With HSE06, we obtain for monoclinic Zr₄PdPtNi₂Si₄ in #6 a calculated direct band gap of 1.061 eV and a m_h* (harmonic average over directions) of 0.667 m_0.

With DD-RSH-CAM, we obtain for H-type La2Si2O7 in P-1 (-0.75% uniaxial strain along [010]) a calculated direct band gap of 8.643 eV.

With HSE06, we obtain for tetragonal BaSrCa₂Se₈ in #89 (on the lattice of BaSrCa2Te8) a calculated direct band gap of 2.209 eV and a m_h* (harmonic average over directions) of 0.548 m_0.

Calculations on cubic MgRh₂S₄ in #227 with HSE06 yield a calculated direct band gap of 2.244 eV.

With HSE06, we obtain for tetragonal In₃AlAs₂Sb₂ in #115 (+3.6% uniaxial strain along [100], other dimensions held) a calculated direct band gap of 0.223 eV.

Calculations on monoclinic HfZrSi₄C₆ in #8 with QSGW yield a calculated direct band gap of 1.235 eV.

With TASK, we obtain for tetragonal CaHfN₂ in #141 a calculated direct band gap of 1.046 eV.

Calculations on CaBaTi2O6 in P4mm with r²SCAN yield a calculated direct band gap of 2.771 eV.

Calculations on tetragonal Ga₃NAs₂ in #119 (-0.8% biaxial strain in the (001) plane) with HSE06 yield a calculated direct band gap of 0.202 eV.

With DD-RSH-CAM, we obtain for KTlI2 in R-3m (at 8 GPa) a calculated direct band gap of 4.122 eV.

Calculations on tetragonal Cu₄Cl₂IBr in #82 with r²SCAN yield a calculated direct band gap of 1.128 eV.

With r²SCANh, we obtain for Ga2Se2Te in I41md a calculated direct band gap of 2.747 eV.

With HSE06, we obtain for RbTaBr6 in R-3m (on the lattice of RbTaCl6) a calculated direct band gap of 2.840 eV and a m_h* (harmonic average over directions) of 1.145 m_0.

With HSE06, we obtain for cubic NaAg₂AlCl₆ in #225 a calculated direct band gap of 3.129 eV.

Calculations on InGaAl2O6 in Cm with HSE06 yield a calculated direct band gap of 4.268 eV.

With HSE06@PBE, we obtain for orthorhombic KNaTa₂O₆ in #38 (+3% biaxial strain in the (100) plane, other dimensions held) a calculated direct band gap of 4.610 eV.

Calculations on Ge4S3Te in Amm2 with MVS yield a calculated direct band gap of 0.353 eV.

With PBEsol+D3(BJ), we obtain for cubic LAO a calculated direct band gap of 3.526 eV. In the lab, LaAlO3 (perovskite, R-3c) shows a band gap of 5.6 eV.

With r²SCAN, we obtain for tetragonal Cd₂OSe in #122 (at 8 GPa) a calculated direct band gap of 0.419 eV.

Calculations on 6H-zinc sulphide (-1.5% uniaxial strain along [11-20]) with MGGAC (remark: doubtful: the result may owe much to the strain of another method's geometry) yield a calculated direct band gap of 3.232 eV. Measurements on unstrained ZnS (6H, P63mc) find a band gap of 3.84 eV.

With HSE06, we obtain for tetragonal Ga₃Al₂As₅ in #119 (+2% biaxial strain in the (001) plane, other dimensions held) (remark: doubtful: the k-mesh, or the interpolation on it, may be too coarse) a calculated direct band gap of 1.462 eV. Experimentally, Al0.40Ga0.60As (alloy, F-43m) has a band gap of 1.92 eV (film, 296 K, band-edge photoluminescence peak energy, composition by AES).

Calculations on cubic Zr₄Au₄AlGa₃ in #215 (+3% uniaxial strain along [001]) with PBEsol yield a calculated direct band gap of 0.413 eV.

Calculations on cubic Sr₄Ga₆O₁₂S in #217 with DD-r²SCANH yield a calculated direct band gap of 5.248 eV and a median ħω of optical transitions of 11.94 eV.

Calculations on trigonal MgHg₄S₅ in #156 (-2% uniaxial strain along [1-100]) with HSE06 yield a calculated direct band gap of 0.702 eV.